Computed values

r2SCAN meta-GGA predicts that Sc4ZrRu in P4/mmm has a states at the Fermi level of 0.91 per eV per atom.
r2SCAN meta-GGA gives Ag1 O6 Yb3 in P-1, triclinic a nearest neighbours (Ag–O) of 2.00 Å and a nearest neighbours (Yb–O) of 2.18 Å.
r2SCAN meta-GGA gives Pt2Ga in P63/mmc a nearest neighbours (Pt–Ga) of 2.49 Å and a nearest neighbours (Pt–Pt) of 2.80 Å.
r2SCAN meta-GGA predicts that P1 S1 Sm1 in Pnma, orthorhombic has a volume of 21.2 Å³/atom.
r2SCAN meta-GGA predicts that Ir2 Si2 Y3 in Cmcm, orthorhombic (remark: metallic, and in good metals electrons carry most of the heat) has a bulk over shear modulus of 2.09, a longitudinal sound speed of 4.96 km/s, a transverse sound speed of 2.68 km/s, a mean sound speed of 3.00 km/s, a Debye temperature of 329 K and a minimum lattice thermal conductivity of 0.78 W/(m K).
r2SCAN+rVV10 predicts that Br1 Se4 V1 in C2/c, monoclinic has a volume of 23.9 Å³/atom.
r2SCAN+U shifted to the HSE06 gap predicts that As1 Co1 O6 V1 in P-31c, trigonal has a refractive index at long wavelengths of 2.50, an electronic permittivity of 6.25, a refractive index at 589 nm of 2.86, a birefringence at long wavelengths of 0.200, a birefringence at 589 nm of 0.271 and an onset of direct absorption at 1 per μm of 2.34 eV.
r2SCAN meta-GGA predicts that La3Rh2(CN)2N in I4/mmm has a bulk modulus of 168 GPa.